We ran RPBE//rev-vdW-DF2 on HCOOH(a) → HCOO(a) + H(a) on Ru(0001) precovered with 1.3 2,4-dimethylpentadienyl/nm² (1.59 nm² cell, dmpd: 2,4-dimethylpentadienyl) (remark: the clean surface's cell may differ in width) and found that its E_TS(covered) − E_TS(clean), both relative to the gas phase is -0.04 eV. When IrF6* dissociation to IrF5* + F* on Si/Ir(211) with 3.7 Si atoms/nm² (cell cross-section 1.09 nm^2) is calculated with rev-vdW-DF2 (remark: this method missed its lab check on clean surfaces' barriers; the clean surface was searched harder than the layer; the clean surface's value is doubtful; further bonds break past the saddle; it binds differently on the clean surface), the E_TS(covered) − E_TS(clean), both relative to the gas phase is -1.08 eV. When the reaction of adsorbed CH3OH with adsorbed Br to give adsorbed CH3O and adsorbed HBr on Mo(321) pre-covered with 6.3 Br atoms per nm² (cell cross-section 1.11 nm^2) is calculated with optB88-vdW//rev-vdW-DF2 (remark: the same calculation in rev-vdW-DF2 missed its lab check on clean surfaces' barriers; it binds differently on the clean surface), the E_TS(covered) − E_TS(clean), both relative to the gas phase is 0.80 eV. When SiH3CH3* → CH3* + SiH3* on tetragonal MoSi2(112) (Si-terminated) with 4.0 PF3/nm² preadsorbed (cell cross-section 1.24 nm^2) is calculated with optB88-vdW//rev-vdW-DF2 (remark: the same calculation in rev-vdW-DF2 missed its lab check on clean surfaces' barriers; the layer has a lower arrangement that the search missed; counts from the reactant's rearranged layer; the top may be too high, as its layer is in a higher form than the reactant's; the search may have missed a lower arrangement of the layer; the clean surface was searched harder than the layer; only an estimate, as no saddle converged; it binds differently on the clean surface), the E_TS(covered) − E_TS(clean), both relative to the gas phase is 0.60 eV.